DFT results

Task: estimate the DFT-r2SCAN result for K3Ca2Cu2 intermetallic (space group P-6m2).
Answer: intrinsic (phonon-limited) resistivity along the easy transport direction at 300 K 6.10 μΩ-cm, ratio of the largest to the smallest principal resistivity 1.36, r2SCAN electron-phonon resistivity at 77 K in the Ziman approximation 1.31 μΩ-cm, temperature coefficient of resistivity (TCR) due to electron-phonon scattering at 300 K, calculated with r2SCAN 0.35 % per K, Drude mean free time of electrons at 300 K from the r2SCAN functional 42.2 fs and Drude plasma frequency calculated with r2SCAN 4.16 eV

Q: What does DFT-r2SCAN give for titanium cadmium nitride (Ti3CdN) (space group Pm-3m)?
A: The resistivity ρ at 300 K is 55.3 μΩ-cm.

Q: What does DFT-PBE give for sodium calcium scandium fluoride (NaCaScF6) (space group P3) (compare: mixture)?
A: The volume per atom (PBE) is 11.70 Å3/atom and the ΔEf (PBE) is -3.613 eV atom⁻¹.

Task: estimate the r2SCAN+rVV10 result for sodium nickel telluride (NaNiTe) (space group P4/nmm).
Answer: cell volume per atom 20.8 Å3/atom

Task: estimate the DFT-r2SCAN result for orthorhombic perovskite NdScO3.
Answer: E_f -3.79 eV atom⁻¹

Task: estimate the r2SCAN+rVV10 result for AgSb2Se3Cl (space group P-1).
Answer: E_f -0.41 eV atom⁻¹

Q: What does r2SCAN+rVV10, averaged at 300 K give for thallium chromium tin selenide (TlCrSn2Se6) (space group C2/m)?
A: The average hole effective mass is 0.48 m_0.

Task: estimate the r2SCAN+D4 result for GaTeI (space group P2_1/c).
Answer: electron DOS mass 0.95 m_0, smallest vertical gap to the next band up among states near the conduction band edge 0.00 eV, minimum directional electron effective mass 0.47 m_0, largest principal value of the conduction-band effective mass tensor 2.06 m_0, energy of the next band above the CBM at the same k-point, relative to the CBM 0.42 eV and hole density-of-states effective mass 1.90 m_0

Q: What does DFT-PBEsol give for BaCu2In intermetallic (space group R-3m) (wavelength: 555, thickness: 10)?
A: The b* color value (+ yellow, − blue) is 23, the C* is 23, the total solar absorptance of a smooth, flat surface is 40 %, the luminous transmittance in daylight (10 nm film) is 49 %, the width of the hyperbolic energy window is 0.00 eV and the variation of reflectance R with polarisation at 555 nm is 26 points.

Task: estimate the r2SCAN with spin-orbit coupling result for CsAgPb3 intermetallic (space group I4mm).
Answer: average band spin splitting at the Fermi energy calculated with r2SCAN 239 meV

Task: estimate the r2SCAN+rVV10 result for TlNbOBr4 (space group C2).
Answer: electron DOS mass 2.94 m_0, minimum directional electron effective mass 0.46 m_0, energy of the next band above the CBM at the same k-point, relative to the CBM 2.46 eV, hole density-of-states effective mass 0.87 m_0, mh* along the lightest direction 0.32 m_0 and effective hole mass mh* along the direction of largest mass 1.80 m_0

Q: What does r2SCAN+rVV10 give for AgYOS (space group P4/nmm) (remark: without LO-TO splitting)?
A: The highest-frequency Γ mode without LO–TO splitting is 529 cm-1.